Ta interface diffusion at the Ru(0001) ∥ TiN(111) CSL interface (Ti termination), 16:13 surface unit cells, twist angle 13.9°, in-plane strain in TiN of 0.3% and 0.3%
functional: RPBE
remark: the same calculation in r2SCAN missed its lab check; an idealized interface
migration barrier of the pair of substitutional Ta and a vacancy on Ru sites (along [2-1-10]): 2.44 eV
migration barrier of the pair of substitutional Ta and a vacancy on Ru sites (along [01-10]): 2.44 eV